Computed values

Calculations on HfGe3O8 (Immm) with DFT (PBEsol) yield an average nearest-neighbor distance around Hf (CN = 6) of 2.037 Å.